Computed values

1. BaIn₂Te₄ (barium indium telluride) in P4/nbm, (101) facet, t_film = 8.1 Å: r2SCAN+D4 surface energy 0.50 J/m2
2. TiZnGa intermetallic in P-6m2, (11-20) facet, t_film = 8.4 Å: PET-OMat-S (machine-learned potential) surface energy 1.29 J/m2
3. V₃AgS₆ (vanadium silver sulfide) in R-3, (11-20) facet, t_film = 5.5 Å: hybrid DFT (HSE06) (remark: doubtful: it includes the strain energy of another functional's geometry) surface energy 0.18 J/m2
4. Ca₂Cu₄SiGe(10-10) surface in P-3m1, t_film = 7.1 Å: DFT (r2SCAN) surface energy 1.35 J/m2